CuZnSe2 (space group R3m) | DFT-LDA | electronic DOS in a window of about ±0.2 eV centered on the Fermi energy: 0.487 states/eV per atom | Fermi-surface average of vF: 4.495 10⁵ m/s
MnCoPdNi (space group Pmmm), -0.5% biaxial strain in the (001) plane | DFT-LDA (remark: doubtful) | Fermi-surface average of vF: 2.199 10⁵ m/s